Simulation summary

crystal, space group, case, functional, result
AgCu2I4, I-4, -, HSE06, lowest zone-center optical phonon frequency (negative if imaginary) 38.54 cm-1
In2Al2PAs3, Cm, -, LDA, calculated min. direct gap 0.859 eV
InGa5ScN7, R3m, -, PET-MAD-S 1.6 (machine-learned potential), single-crystal elastic constant C44 51.98 GPa; ν_H 0.303; v_L (polycrystal) 6.824 km/s; polycrystalline shear wave velocity 3.629 km/s; Debye temperature derived from elastic moduli 521.9 K
InGaAsSb, P4mm, -, PBEsol, volume per atom 25 A^3/atom
Cd2Pb2SSe3, P3m1, -, r2SCAN, E_form -0.6 eV per atom
GeSi5N8, F-43m, at 4 GPa, PET-OMAD-S (machine-learned potential), average κ_L at 300 K 89.01 W/(m K); direction-averaged lattice contribution to the thermal conductivity at 300 K with every element isotopically pure 96.38 W/(m K)
AgAuGa2Se4, I-4, -, HISS+SOC, CBM effective mass 0.10 m0
Sr2BiSbO6, R-3, at 2 GPa, HSE06, calculated VBM–CBM gap 3.4 eV